reaction ReCl5(g) + SiH2Cl2(g) → Re(SiHCl2)Cl4(g) + HCl(g); PBE0-D3(BJ) on a saddle from the learned potential OrbMol-v2 (remark: not checked against measurements; DFT didn't confirm this saddle; strong spin-orbit coupling is left out); triplet transition-state electronic energy versus separated reactants: 92.1 kJ/mol
homogeneous gas-phase protolytic reaction between W(NH2)Br4 and NH3 producing W(NH2)2Br3 and HBr; r2SCAN-D4 on a saddle from the learned potential OrbMol-v2 (remark: not checked against measurements; DFT didn't confirm this saddle; strong spin-orbit coupling is left out); doublet transition-state energy without ZPE, relative to the free reactants: 19.0 kJ/mol
homogeneous gas-phase protolytic reaction between RuCl4 and HI producing RuCl3I and HCl; PW6B95-D3(BJ) on a saddle from the learned potential OrbMol-v2 (remark: not checked against measurements; DFT didn't confirm this saddle; a ground state's spin is unsure); electronic energy of the singlet transition state relative to the separated reactants: 36.8 kJ/mol